Calculated properties

Within r²SCAN, CaGe$_3$S$_4$ (space group No. 63) is found to have a density of 3.62 g/cm³. Within r²SCAN, Sc2MgFe (space group P4/mmm) is found to have a density of 3.51 g/cm³. Cs2MnTe2 (space group Ibam) was studied in r2SCAN+rVV10, where its density equals 4.47 g/cm³. Within r2SCAN+rVV10, NdTeO$_3$Br (space group No. 129) is found to have a density of 6.66 g/cm³. Within r2SCAN+U+rVV10, TiF (space group No. 166) is found to have a density of 4.14 g/cm³. Within r²SCAN, PtRh$_3$Ca$_2$Sb$_4$ (space group No. 115) is found to have a density of 8.23 g/cm³. Y2Au3Al4Ge (space group P-4m2) was studied in r²SCAN, where its density equals 8.13 g/cm³. Sb$_2$Br$_9$ (space group No. 164) was studied in r2SCAN+rVV10 (remark: elastically unstable), where its density equals 3.62 g/cm³. Within r2SCAN+rVV10, GaSnSe3 (space group Cmc21) is found to have a density of 5.35 g/cm³. Y$_7$O$_6$F$_9$ (space group No. 5) was studied in r²SCAN, where its density equals 5.10 g/cm³. GaIr$_2$Ca$_8$ (space group No. 12) was studied in r²SCAN (remark: elastically unstable), where its density equals 3.99 g/cm³. AgNbAs$_2$O$_8$ (space group No. 164) was studied in r²SCAN, where its density equals 4.76 g/cm³.